r²SCAN run on a-InZnO (In:Zn = 1:1), O atom (bonded to 3 In and 1 Zn; 3.66 Å from the defect) at an O vacancy holding two H (charge +2; as one H on metal and a hydroxyl; the missing O was bonded to 2 In and 1 Zn; nearest metals Zn at 1.9 Å, In at 2.0 Å, In at 2.3 Å, In at 3.2 Å and In at 3.4 Å) (remark: such values missed their lab check; a learned potential made the glass) finished: nuclear quadrupole coupling constant C_Q of ¹⁷O = -1.74 MHz, asymmetry parameter η of the electric field gradient tensor = 0.29
PBE0-D3(BJ) run on gas-phase reaction TiCl3(NEtMe) → TiCl3(NHMe) + C2H4 finished: modulus of the imaginary harmonic frequency of the transition structure = 1579 1/cm, d(C-H) of the breaking bond in the transition state = 1.277 Å, d(N-C) of the breaking bond in the transition state = 2.290 Å, R_TS(N-H) for bond formation = 1.550 Å
HSE06 on r2SCAN geometries run on a-GaZnO (Ga:Zn = 1:2), Ga atom (neighbours O at 1.86, 1.88 and 1.94 Å; nearest metal Zn at 3.17 Å; 1.72 Å from the defect) with the most spin in its sphere at an O vacancy (charge +1; the missing O was bonded to 2 Ga and 2 Zn; nearest metals Ga at 1.7 Å, Zn at 2.4 Å, Zn at 2.7 Å, Ga at 2.9 Å and Zn at 3.3 Å) (remark: a learned potential made the glass; it may ionize in a larger cell; this form is never the stable one in HSE06) finished: s-channel spin population in the atom's projector augmented-wave sphere = 0.193 electrons, l = 1 projected spin population in the atom's PAW augmentation sphere = 0.123 electrons, local d spin magnetization in the PAW sphere = 0.000 electrons
rev-vdW-DF2 run on NO adsorbed on Ru(0001), 1.02 nm² cell finished: WF at 9.8 per nm² = 6.33 eV, Δq_Bader per adsorbate (mean, negative for electron gain) at 9.8 nm⁻² = -0.44 e, WF at 11.8 per nm² = 6.41 eV, Δq_Bader per adsorbate (mean, negative for electron gain) at 11.8 nm⁻² = -0.42 e, WF at 13.8 per nm² = 6.96 eV, Δq_Bader per adsorbate (mean, negative for electron gain) at 13.8 nm⁻² = -0.45 e
rev-vdW-DF2 run on the reaction SiHI3* → SiI3* + H* on Ni-terminated δ-Ni2Si(100) (axes b < a < c) (remark: this method missed its lab check; it probably has a faster way to split) finished: activation energy (E_a) relative to the adsorbed reactant state = 0.02 eV, transition-state energy referenced to the vapor-phase reactant = -2.41 eV
transition-state theory on PBE0-D3(BJ) run on gas-phase reaction BiH2(iPr) → BiH + C3H8 (remark: not checked against measurements; the products need a change of spin) finished: log10 of the HPL rate constant k∞ in s⁻¹ at 200 °C = -2.3, log10 of the HPL rate constant k∞ in s⁻¹ at 300 °C = 0.4, log10 of the HPL rate constant k∞ in s⁻¹ at 400 °C = 2.4
r²SCAN run on C11b MoSi2, rhenium incorporated on the molybdenum sublattice (Re_Mo) (remark: not checked against measurements) finished: algebraically smallest eigenvalue of P_ij, the elastic dipole tensor (positive if the crystal expands) = -5.1 eV, intermediate eigenvalue of the elastic dipole tensor (positive for lattice expansion) = -1.0 eV, largest principal value of the elastic dipole tensor (positive for lattice expansion) = -1.0 eV
binary-encounter-Bethe (BEB) theory on Hartree-Fock orbitals with an ωB97M-V threshold run on gaseous Sn(tBu), name: (tert-butyl)tin (remark: not checked against measurements) finished: rate coefficient for ionization by electron impact (Maxwell–Boltzmann distribution, k_BT_e = 2 eV) = 1.7e-15 m³/s, rate coefficient for ionization by electron impact (Maxwell–Boltzmann distribution, k_BT_e = 3 eV) = 7.9e-15 m³/s, rate coefficient for ionization by electron impact (Maxwell–Boltzmann distribution, k_BT_e = 5 eV) = 3.4e-14 m³/s, rate coefficient for ionization by electron impact (Maxwell–Boltzmann distribution, k_BT_e = 10 eV) = 1.4e-13 m³/s
B3LYP-D4/C-PCM run on third transition state in the aqueous cleavage of the Si-O bond of Si(OH)F2-OSiH3 (a cluster model of SiO2) by water (helped by H2PO4⁻), 3 further explicit waters, etchant at 1 mol/L, associative path; at this point: H transfer finished: Si–O distance to the leaving group = 1.873 Å, imaginary frequency magnitude = 533 1/cm
ωB97X-D3(BJ) run on gas-phase reaction MoOF4 + Si(CH3)(OSiH3)3 → Mo(OSi(OSiH3)3)(CH3)F4, second reactant: a molecular model of a methyl; surface modeled: a low-k organosilicate finished: singlet TS entropy relative to isolated reactants (T = 298 K, p = 1 bar) = -202.7 J/(mol K), vibrational zero-point component of Δ‡H on the singlet PES referenced to the separated reactants = 4.3 kJ mol⁻¹
r2SCAN+rVV10 run on a free-standing (100) film of 6 cation layers cut from antipolar orthorhombic (Pbca) ZrO2, indexed on a 10.1 × 5.3 × 5.1 Å cell, with 1 NH3 taken up on each face per 27 Å² cell (remark: the same calculation in HSE06 missed its lab check; sensitive to the arrangement of H; the k-mesh can miss a band edge) finished: average bulk-referenced IP of the two surfaces = 5.77 eV
HSE06-D3(BJ)//r2SCAN+rVV10 run on amorphous HfO2 surface with an OH density of 6.7 nm⁻², inhibitor layer of hexanethiol (bound by HexSH + OH* → C6H13S* + H2O), 1.19 nm² cell (remark: r2SCAN+rVV10 missed its lab check on layers' densities and losses; one patch of a glass that a learned potential made) finished: stepwise reaction energy per added molecule for a coverage increase from 0 to 0.8 molecules/nm² = -0.76 eV, stepwise reaction energy per added molecule for a coverage increase from 0.8 to 1.7 molecules/nm² = -0.61 eV, stepwise reaction energy per added molecule for a coverage increase from 1.7 to 2.5 molecules/nm² = -0.07 eV, stepwise reaction energy per added molecule for a coverage increase from 2.5 to 3.3 molecules/nm² = -0.25 eV
rev-vdW-DF2//r2SCAN+rVV10 run on initially bare α-Al2O3(0001), after adsorbing 15.3 HF per nm², removal of one surface atom as H2O(g), 1.37 nm² cell (remark: not checked against measurements; a rebuilt layer, which a real surface needn't reach; an upper bound) finished: E_removal (easiest site found, any ligands from the surface) = 2.49 eV
rev-vdW-DF2 run on CH3CCH2* on Al/Ir-terminated IrAl(110) finished: nearest-neighbour C_ads–Ir_surf distance = 2.08 Å, longest C–H bond in the adsorbed species = 1.11 Å, largest C-C bond length inside the adsorbate = 1.52 Å
r2SCAN with a full core hole run on amorphous InGaZnO_x (In/Ga/Zn molar ratio 5/1/3), O atom (neighbours In at 2.13 Å (which has 6 O), In at 2.25 Å (5 O), In at 2.28 Å (6 O), In at 2.30 Å (6 O)), defect-free, quenched sample 2, 1 eV broadening, energy scale calibrated to ZnO's measured peak (remark: such values missed their lab check; a learned potential made the glass) finished: O K-edge XANES onset energy at σ = 0.25 Mb = 531.15 eV, center of gravity of the O K-edge absorption from 528 to 548 eV = 538.36 eV, 1st peak energy in O K-XANES (of 4 peaks) = 532.9 eV, O K-edge absorption peak energy (2nd of 4 peaks) = 537.1 eV, energy position of peak 3 of 4 in the O K-edge absorption spectrum = 538.8 eV, E_peak (O K-edge XAS, peak 4 of 4) = 545.3 eV
ωB97M-V//r2SCAN+rVV10 run on clean wurtzite ZnO(10-10) surface, ligand transfer O* + PCl3 → O-PCl2* + Cl*, which hands Cl to a top Zn atom (originally bonded to 3 O), 1.34 nm² cell (remark: not checked against measurements) finished: energy change from the separated reactants to the product = -3.10 eV
HSE06 on r2SCAN geometries run on underdense amorphous InGaZnO4 of density 5.24 g/cm³, Ga atom (neighbours O at 1.80, 1.82 and 1.84 Å; H at 1.70 Å; nearest metal Ga at 3.11 Å; 1.7 Å from the defect) at an O vacancy holding one H (charge +1; as H on metal; the missing O was bonded to 2 Ga and 2 Zn; nearest metals Ga at 1.8 Å, Ga at 1.9 Å, Zn at 2.6 Å, Zn at 3.3 Å and Zn at 3.6 Å) (remark: such values missed their lab check; a learned potential made the glass) finished: C_Q(⁷¹Ga) = -20.4 MHz, asymmetry parameter η of the electric field gradient tensor = 0.75
ωB97M-V//ωB97X-D3(BJ) run on gaseous Sb(NMe2)2, name: bis(dimethylamido)antimony finished: Sb 5p character of the orbital vacated on vertical ionization = 72 %, N 2p character of the orbital vacated on vertical ionization = 20 %, H 1s character of the orbital vacated on vertical ionization = 4 %, r_rms (ionized orbital, vertical ionization) = 2.0 Å
transition-state theory on optB88-vdW//r2SCAN+rVV10 run on Cu2O(100) with 5.6 bridging OH/nm² (model of native copper oxide), reaction O-H* + MoO2Br2 → O-MoOBr2(OH)*, 1.43 nm² cell, gas at 10 Pa (remark: r2SCAN+rVV10 missed its lab check on sticking probabilities; an electron probably moves on adsorption; its electronic state is in doubt; the product can fall back, so it assumes a further step that takes 1 s; with estimated vibrations) finished: log10 of the net turnover frequency in s⁻¹ at 150 °C, neglecting competing reactions = -0.9, log10 of the net turnover frequency in s⁻¹ at 250 °C, neglecting competing reactions = -1.1, log10 of the net turnover frequency in s⁻¹ at 350 °C, neglecting competing reactions = -2.8, log10 of the net turnover frequency in s⁻¹ at 450 °C, neglecting competing reactions = -4.3
RPBE//rev-vdW-DF2 run on bond scission of adsorbed BHCl2 that gives BCl2* and H* on cobalt (0001) finished: activation energy (E_a) relative to the adsorbed reactant state = 0.27 eV, transition-state energy referenced to the vapor-phase reactant = -0.28 eV
rev-vdW-DF2 run on bare rutile SnO2(110), ordered monolayer of the thiol C18H38S (R-SH → RS* + H*, R = octadecyl, H* on a surface anion) (remark: this kind of calculation missed its lab check; sensitive to the slab's thickness; at one density or more, the slab's gap closes, so charge may pass between its sides) finished: most stable coverage by energy per molecule (among 2.33, 3.11 and 4.66) = 2.33 molecules/nm²
LDA run on monoclinic (P21/c) HfO2 with La on 6.25% of the cation sites, Al on 6.25% of the cation sites and compensating vacancies on 3.12% of the O sites, stress-free, one quasi-random Hf28La2Al2O62 cell (remark: not checked against measurements) finished: pseudocubic lattice parameter, shortest axis = 5.053 Å, intermediate pseudocubic lattice parameter = 5.138 Å, largest pseudocubic lattice parameter = 5.219 Å
HSE06 run on α-quartz SiO2 in P3221, interstitial potassium (K_i), in the lowest form on its migration path (remark: depends on the cell's size; not checked against measurements) finished: lowest eigenvalue of the elastic dipole tensor in charge state +1, with the Fermi level at the VBM (positive for lattice expansion) = 2.4 eV, middle of the three eigenvalues of the elastic dipole P, charge state q = +1, Fermi level pinned at the VBM, P > 0 for expansion = 5.1 eV, most positive principal value of the elastic dipole tensor for charge state +1, Fermi level pinned at the VBM (positive for an expansive defect) = 10.6 eV
transition-state theory on rev-vdW-DF2//r2SCAN+rVV10 run on clean (100) surface of TiN, reaction C6H6N* + H2 → aniline + H* at a full inhibitor layer of aniline (bound by aniline → C6H6N* + ½ H2; 4.5 per nm²), 1.78 nm² cell, gas at 10 Pa (remark: r2SCAN+rVV10 missed its lab check on layers' densities and losses) finished: log10 of the net turnover frequency in s⁻¹ at 150 °C, neglecting competing reactions = -11.7, log10 of the net turnover frequency in s⁻¹ at 250 °C, neglecting competing reactions = -7.9, log10 of the net turnover frequency in s⁻¹ at 350 °C, neglecting competing reactions = -5.4, log10 of the net turnover frequency in s⁻¹ at 450 °C, neglecting competing reactions = -3.6